First-principles data

With DFT (r2SCAN), we obtain for the Li-Mg pair (Li_Zn–Mg_Zn) in InGaZnO₄ (space group P2/m, monoclinic) (Ga and Zn ordered in rows, charge -1) a Bader effective charge of an individual O atom at a distance of 1.4 Å from the defect center of -1.37 e, a Bader effective charge of an individual O atom at a distance of 1.6 Å from the defect center of -1.38 e, a mean Bader charge on 2 O atoms at 2.7 Å from the defect centre of -1.33 e, a mean Bader charge on 2 O atoms at 2.8 Å from the defect centre of -1.38 e, a mean Bader charge on 4 Ga atoms at 2.8 Å from the defect centre of 1.92 e and a Bader effective charge of an individual O atom at a distance of 3.3 Å from the defect center of -1.29 e.